DFT results

OsBa2H6 (space group Fm-3m) / DFT-r2SCAN / volume: 14.5 Å³ per atom
Sb2Ga2STe5 (space group Cm) / rev-vdW-DF2 / volume: 29.0 Å³ per atom
ordered Zr1.5Ti0.5Ge (space group Fmm2) / DFT-r2SCAN / volume: 19.1 Å³ per atom
NiSn2 (space group Fm-3m) / SevenNet-l3i5 (machine-learned potential) / volume: 20.9 Å³ per atom